1. clean monoclinic ZrO2(-111) slab, surface O atom (bonded to 2 Zr, and to Ta of the adsorbate; 0.1 Å above the adsorbate-free surface's top heavy atom) beside intact adsorbed Ta(NMe2)5, coverage 0.75 per nm²: r²SCAN ΔSCF on r²SCAN+rVV10 geometries (remark: its lab check passed, but had no case like this; partly dissociated, with a bond stretched by over 18%) O 1s core-level binding energy (CLBE, from the surface's pre-adsorption vacuum level, aligned to one measured peak) 534.99 eV, EB(O 1s) − EB(substrate O 1s) -0.16 eV, O 1s core-level shift excluding final-state screening, relative to the same line of the substrate -0.15 eV, final-state contribution to the O 1s core-level shift relative to the substrate peak -0.01 eV
2. silanol-terminated SiO2 (α-cristobalite, (101) face) with 4.9 single ≡Si–OH sites per nm², surface O atom (bonded to Si, and to Al of the adsorbate; 0.3 Å below the adsorbate-free surface's top heavy atom) beside the adsorbed product of the step O-AlMe2* + N2O → O-AlMe(OMe)* + N2 (earlier: AlMe3 monomer binds at O-H and loses Me as CH4), coverage 0.61 per nm²: HSE06 ΔSCF on r²SCAN+rVV10 geometries (remark: its lab check passed, but had no case like this; the product may have lower forms) O 1s core-level binding energy (CLBE, from the surface's pre-adsorption vacuum level, aligned to one measured peak) 536.74 eV, EB(O 1s) − EB(substrate O 1s) -1.21 eV
3. clean α-Al2O3(0001) slab, surface O atom (bonded to 2 Al, and to Si of the adsorbate; 0.3 Å above the adsorbate-free surface's top heavy atom) beside intact adsorbed SiH2(NMe2)2, coverage 0.73 per nm²: r²SCAN ΔSCF on r²SCAN+rVV10 geometries (remark: its lab check passed, but had no case like this; partly dissociated, with a bond stretched by over 18%; a bond of the surface opens) O 1s core-level binding energy (CLBE, from the surface's pre-adsorption vacuum level, aligned to one measured peak) 536.77 eV, EB(O 1s) − EB(substrate O 1s) 1.43 eV, O 1s core-level shift excluding final-state screening, relative to the same line of the substrate 1.35 eV, final-state contribution to the O 1s core-level shift relative to the substrate peak 0.08 eV
4. (0001)-oriented wurtzite-phase ZnO, surface-hydroxylated to 5.6 bridging OH groups/nm², surface O atom (bonded to 2 H and Zn; donating an H bond to Cl, donating 2 H bonds to O; 0.6 Å above the adsorbate-free surface's top heavy atom) beside reacted Cl2 (split into Cl (on Zn) and Cl (on O and Zn)), coverage 0.92 per nm²: HSE06 ΔSCF on r²SCAN+rVV10 geometries (remark: its lab check passed, but had no case like this; the slab has an unscreened polarization field; the slab's own field lowers the top's lines by roughly 0.2 eV against the substrate's; other products may be lower) O 1s core-level binding energy (CLBE, from the surface's pre-adsorption vacuum level, aligned to one measured peak) 535.75 eV, EB(O 1s) − EB(substrate O 1s) 2.63 eV
5. Mo(110) with one threefold-site O atom per two top-layer Mo atoms (2×1 periodicity), surface O atom (bonded to 3 Mo, and to Hf of the adsorbate; 0.2 Å above the adsorbate-free surface's top heavy atom; one of 2 alike) beside reacted Hf(NEt2)4 (split into C12H30HfN3 (on O) and C4H10N (on Mo)), coverage 0.55 per nm²: r²SCAN ΔSCF on r²SCAN+rVV10 geometries (remark: its lab check passed, but had no case like this; other products may be lower) O 1s core-level binding energy (CLBE, Fermi-level reference, aligned to one measured peak) 530.38 eV
6. hydroxyl-terminated monoclinic HfO2 (-111) (terminal OH: 2.3 nm⁻², bridging OH: 2.3 nm⁻², H2O: 2.3 nm⁻²), surface O atom (bonded to 2 H and Hf; donating an H bond to Cl; 0.2 Å above the adsorbate-free surface's top heavy atom; one of 2 alike) beside reacted SiCl4 (split into Cl3Si (on Hf and O) and Cl (with no bond to the surface)), coverage 0.76 per nm²: PBEsol ΔSCF on r²SCAN+rVV10 geometries (remark: its lab check passed, but had no case like this; other products may be lower) O 1s core-level binding energy (CLBE, from the surface's pre-adsorption vacuum level, aligned to one measured peak) 537.82 eV, EB(O 1s) − EB(substrate O 1s) 2.94 eV
7. bare anatase TiO2(101), surface O atom (bonded to 3 Ti, and to Mo of the adsorbate; 0.1 Å below the adsorbate-free surface's top heavy atom) beside intact adsorbed MoF6, coverage 0.86 per nm²: PBEsol ΔSCF on r²SCAN+rVV10 geometries (remark: its lab check passed, but had no case like this; at best metastable, as a reacted form is lower) O 1s core-level binding energy (CLBE, from the surface's pre-adsorption vacuum level, aligned to one measured peak) 536.50 eV, EB(O 1s) − EB(substrate O 1s) 0.83 eV